[r2SCAN] B at the Cu(111)/Ta-terminated rock-salt TaN(111) coincidence interface, most stable site, one solute atom per 0.72 nm², matched at 13:9 surface cells, rotated by 13.9°, TaN strained by -2.3% and -2.3% (remark: an idealized interface, with no sites tried inside the TaN; the partner has distorted): distance between the boron solute and its closest copper neighbor = 2.15 angstrom, distance between the boron solute and its closest tantalum neighbor = 2.26 angstrom, Bader charge of the boron solute = -0.53 e, V_Voronoi of the B solute = 9.5 Å³